Calculated properties

AgSe2Sn [R-3m, rhombohedral], titanium replacing tin (Ti_Sn), 14.3% Ti; r²SCAN; average DOS within approximately ±0.4 eV of the Fermi level 0.275 states/eV per atom
rock-salt NY, (001)-oriented surface, 9.8 Å film; LDA (remark: doubtful: it includes the strain energy of another functional's geometry); surface energy per unit area 1.27 J/m2
Ba2NbS6Ti [P-3m1, trigonal], (10-10)-oriented surface, 17.3 Å film; LDA; average DOS within approximately ±0.2 eV of the Fermi level 0.109 states/eV per atom
Fe [Im-3m, cubic], (110)-oriented surface, 13.6 Å film; WC (remark: doubtful: it includes the strain energy of another functional's geometry); surface energy per unit area 2.89 J/m2; vs experiment: Fe (δ, Im-3m): mean surface energy 2.08 J/m² (solid at melting point)